Simulation summary

Crystal, Space group, Functional, Result
Ba3Pd2Au4, C2/m, r²SCAN, mean Bader effective charge QB of Ba 1.36 e; mean Bader effective charge QB of Pd -0.60 e; mean Bader effective charge QB of Au -0.72 e
Sr2Ag4ZnGa3, P-4m2, r²SCAN, mean Bader effective charge QB of Sr 1.42 e; mean Bader effective charge QB of Ag -0.65 e; mean Bader effective charge QB of Zn 0.04 e; mean Bader effective charge QB of Ga -0.09 e
wurtzite indium arsenide, P63mc, r²SCAN+rVV10, mean Bader effective charge QB of In 0.85 e; mean Bader effective charge QB of As -0.85 e
HPOF2, Pbca, r²SCAN+rVV10, mean Bader effective charge QB of H -0.49 e; mean Bader effective charge QB of P 3.64 e; mean Bader effective charge QB of O -1.51 e; mean Bader effective charge QB of F -0.83 e